Task: estimate the rev-vdW-DF2 result for an ordered monolayer of the alcohol C8H18O (R-OH → RO* + ½ H2, R = octyl) on clean Pt(111) (areal density 4.28 nm⁻², 2-molecule supercell) (remark: this kind of calculation missed its lab check).
Answer: film thickness from the topmost atom of the uncoated substrate to the topmost atom of the monolayer, ignoring hydrogen 9.5 Å

Task: estimate the LAK on r2SCAN geometries result for a Ga atom (neighbours O at 1.92, 1.92, 1.94 and 2.04 Å; H at 1.67 Å; nearest metal Ga at 2.72 Å; 1.67 Å from the defect) at an O vacancy holding one H (charge 0; as H on metal; the missing O was bonded to 2 Ga and 2 Zn; nearest metals Ga at 1.8 Å, Ga at 2.0 Å, Zn at 2.1 Å, Zn at 2.7 Å and Zn at 2.8 Å) in amorphous Ga-Zn oxide (Ga:Zn = 2:1) (remark: not checked against measurements; a learned potential made the glass; the isotropic part lacks core polarization; this form is never the stable one in HSE06).
Answer: ⁶⁹Ga Fermi-contact hyperfine constant -112 MHz, principal hyperfine parameter A$_{ii}$(⁶⁹Ga), smallest by absolute value -92.0 MHz, principal ⁶⁹Ga hyperfine coupling constant of intermediate magnitude -120 MHz and principal ⁶⁹Ga hyperfine coupling constant of largest magnitude -123 MHz

Q: What does PBEsol on r2SCAN geometries give for an extra Bi atom in amorphous La2O3 (mean over cells' lowest sites) (remark: not checked against measurements; a learned potential made the glass; this method may prefer other sites; charge or spin leaves the guest in some cells; a charge between them is left out, as it didn't stay on the guest)?
A: The (5+/3+) thermodynamic transition level above the valence band edge is 0.10 eV.

Task: estimate the PBE0-D3(BJ)//ωB97X-D3(BJ) result for the gas-phase protolysis Co(EtCp)2 + CH3OH → Co(CH3O)(EtCp) + EtCpH (EtCpH: 1-ethylcyclopentadiene) (remark: the same calculation in ωB97M-V missed its lab check on transition metals' reaction enthalpies).
Answer: reaction enthalpy ΔH$_{r}$ (298 K) 92.1 kJ/mol

Task: estimate the HSE06 at r2SCAN's lattice result for the ($\mathrm{N_{As}}$–$\mathrm{Si_{Ga}}$) defect complex in ZB gallium arsenide (charge -1, Cs symmetry, local vibrational mode: the 2nd highest of 5).
Answer: harmonic mode frequency ω (64-site supercell, Brillouin zone sampled at one point) 560 cm⁻¹

Task: estimate the DD-r2SCAN result for Sn on Ga's site next to interstitial F in wurtzite GaN (P63mc) (in its lowest form at each charge) (remark: not checked against measurements).
Answer: (+/0) thermodynamic transition level above the valence band edge 0.44 eV, rate of change with pressure of E$_{T}$ − E$_{V}$ for the (+1/0) level -20 meV/GPa and pressure coefficient of the (+1/0) transition level relative to the conduction band, as depth below the CBM 57 meV/GPa

Q: What does HSE06 hybrid DFT give for the ($\mathrm{Ca_{Ga}}$–$\mathrm{H_{i}}$) defect complex in beta-gallium oxide (C2/m) (Ga site, CN = 6 (O), d$_{avg}$ = 2.00 Å, M = 1 μB (q = +1), 0 μB (q = 0)) (remark: the host also self-traps holes; from an extrapolated curve; such barriers missed their lab check, and real ones can be far lower)?
A: The classical hole trapping barrier from configuration-coordinate potential energy curves, defect charge 0 before capture is 0.07 eV and the Marcus hole-capture barrier, q = 0 is 0.09 eV.

Q: What does r2SCAN molecular dynamics give for a recoil event initiated on the boron sublattice of boron nitride (hexagonal BN structure, bonded to 3 N, 192-atom cell at 0 K, at r2SCAN+rVV10's lattice, kicked about 3° off [0001], 88° from pointing at a bonded neighbour, on a line that passes 0.2 Å from the N atom 3.2 Å ahead, one trajectory after a recoil of 39.1 eV)?
A: The PE at 256.57 fs, referenced to the perfect lattice is 17.40 eV and the PE at 385.86 fs, referenced to the perfect lattice is 13.92 eV.

Q: What does ωB97M-V//ωB97X-D3(BJ) give for the product complex of the gas-phase ligand exchange SnH(CH3)3 + AlH3 → SnH2(CH3)2 + AlH2(CH3) (singlet) (remark: not checked against measurements)?
A: The relative enthalpy ΔH at 298 K (isolated reactants taken as zero) is -56.9 kJ/mol.

Task: estimate the r2SCAN with a full core hole result for an O atom (of a hydroxyl; neighbours Ga at 1.88 Å (which has 4 O), Ga at 1.95 Å (5 O); H at 1.011 Å; 1.01 Å from the defect) at interstitial H (charge +1; as a hydroxyl; nearest metals Ga at 2.3 Å, Ga at 2.5 Å, Ga at 2.5 Å, Ga at 2.9 Å and Zn at 3.0 Å) in amorphous In-Ga-Zn-O (In:Ga:Zn = 2:3:1) (1 eV broadening, energies calibrated against the measured ZnO peak) (remark: not checked against measurements; a learned potential made the glass; includes a lasting rearrangement of the glass).
Answer: σ$_{peak}$ (O K-edge absorption, 1st of 4 peaks) 0.64 Mb, O K-edge absorption cross section at the 2nd of 4 peaks 1.33 Mb, O K-edge XANES peak cross-section (peak 3 of 4) 1.30 Mb and σ$_{abs}$ at the 4th of 4 O K-edge maxima 0.39 Mb

Q: What does PBEsol ΔSCF on r2SCAN+rVV10 geometries give for a surface Zr atom (bonded to 6 O, and to S of the adsorbate; 1.1 Å below the adsorbate-free surface's top heavy atom) beside intact adsorbed MeSH on clean m-ZrO$_{2}$(-111) (adsorption density 0.75 nm⁻²) (remark: its lab check passed, but had no case like this; its calibration, in a metal, may not carry over; at best metastable, as a reacted form is lower; less sure for a transition metal in a compound)?
A: The BE(Zr 3d5/2) relative to E$_{vac}$ of the surface prior to adsorption (single-line experimental calibration) is 186.48 eV.

Task: estimate the HSE06 on r2SCAN geometries result for a Ga atom (neighbours O at 1.91, 1.95, 2.00 and 2.06 Å; H at 1.67 Å; nearest metal Zn at 2.90 Å; 1.67 Å from the defect) at an O vacancy holding two H (charge +2; as one H on metal and a hydroxyl; the missing O was bonded to 1 In, 1 Ga and 1 Zn; nearest metals Zn at 1.9 Å, Ga at 2.1 Å, In at 2.9 Å, Ga at 3.3 Å and Ga at 3.3 Å) in amorphous In-Ga-Zn oxide (In:Ga:Zn = 1:2:1) (remark: such values missed their lab check; a learned potential made the glass).
Answer: ⁷¹Ga QCC (C_Q) -9.7 MHz and asymmetry η$_{Q}$ of the quadrupole coupling tensor 0.42